First-principles data

| compound | method | net change in energy since the start [eV] |
|---|---|---|
| AlN: AlN with 1 C, 1 Si and 2 H added, and 1 Al and 1 N removed, structure 0dec74 | r²SCAN | -1.14 |
| Si: silicon with 2 O and 1 S added, and 1 Si removed, in charge state +2, structure 6b3042 | PBEsol | 0.55 |
| HfO2: polar orthorhombic HfO2 with 1 N, 1 Y and 1 H added, and 1 Hf and 1 O removed, in charge state −1, structure 5e8406 | r²SCAN | -1.16 |
| GaN: GaN with 2 Mg, 1 O and 2 H added, and 2 Ga and 1 N removed, in charge state −1, structure 53898b | PBEsol | -2.56 |
| Ru: the Ru(0001) surface with 1 O, 2 Ru and 1 H added, structure 11d5b7 | PBEsol | -0.52 |
| SiC: 4H-SiC with 3 C removed, structure 5b2ef3 | PBEsol | 0.99 |